We ran r²SCAN on a two-dimensional (2D) nanosheet of W2MoReSe7S (remark: doubtful: it includes the strain energy of another functional's geometry) and found that its energy of mixing from W2MoReS8 and W2MoReSe8 as such sheets is 14.45 meV/atom.
When a sheet of W2MoReSeS7 is calculated with MACE-MPA-0 (machine-learned potential), the energy of mixing from W2MoReS8 and W2MoReSe8 as such sheets is -3.638 meV/atom.